Q: What does DD-PBE0 on HSE06 geometries give for a defect pair of a lanthanum-for-hafnium substitution and a niobium-for-hafnium substitution in monoclinic HfO2 (charge +2, spin 1, about C1 symmetry, nucleus: Hf with 7 O at 2.02 to 2.51 Å, 6.39 Å from the atom with the most spin) (remark: the isotropic part lacks core polarization)?
A: The isotropic ¹⁷⁷Hf hyperfine coupling a is -10.4 MHz and the axial ¹⁷⁷Hf hyperfine coupling b (A∥ = a + 2b) is -0.45 MHz.